First-principles data

Task: estimate the r²SCAN result for MnFeSi2N4 [P21].
Answer: mass density 4.40 g/cm3, E_hull (compound itself excluded from the hull) 36 meV/atom and E_coh 5.43 eV atom⁻¹

Q: What does r²SCAN+rVV10 give for LiCuS [Cmme]?
A: The formation energy from the elements is -0.81 eV atom⁻¹.

Q: What does r²SCAN+rVV10 give for CeBi3O4Br4 [Pmm2]?
A: The mass density is 7.59 g/cm3 and the E_coh is 4.21 eV atom⁻¹.

Q: What does r²SCAN give for hexagonal Yb3Mg3GaAl2 [P-62m]?
A: The compression modulus is 46 GPa.

Q: What does the learned potential PET-OMATPES, at its own relaxed structure and not DFT's give for Gd3InO6 [C2/m]?
A: The MLIP-relaxed volume is 13.97 A^3/atom, the ML-potential energy of formation for structures optimised with the same potential is -3.187 eV atom⁻¹ and the formation energy with respect to competing phases, with relaxations and energies from the same ML interatomic potential is 74 meV/atom.

Task: estimate the r²SCAN+rVV10 result for Pa2VO6 [P42/mnm].
Answer: mass density 8.00 g/cm3, E_hull (compound itself excluded from the hull) 41 meV/atom and E_coh 7.46 eV atom⁻¹

Q: What does PBE give for TiOS [Pmmn]?
A: The mass density is 2.99 g/cm3, the E_hull (compound itself excluded from the hull) is 88 meV/atom and the E_coh is 5.91 eV atom⁻¹.

Q: What does HSE06 give for orthorhombic CdSnSeBr2 [Pnma]?
A: The calculated Eg^dir is 2.56 eV.